Computed values

## rhombohedral CB₄Cl₆O (R3m, #160), shear strain of +4.5% between the [0001] and [112̄0] directions
HSE06+D3 results
remark: doubtful: the result may have an error that comes from the set-up or the analysis
electron band mass: 2.66 m₀

## rhombohedral ordered Sb₂S₀.₅Se₁.₅Te (R3m, #160)
HSE06+D3 results
electron band mass: 0.18 m₀

## rhombohedral KAg₂PCl₆ (R3, #146), (0001) in-plane biaxial strain of +1%
GGA-PBEsol results
electron band mass: 1.20 m₀

## monoclinic Pb₃MoO₆ (C2/m, #12)
r²SCAN results
electron band mass: 0.70 m₀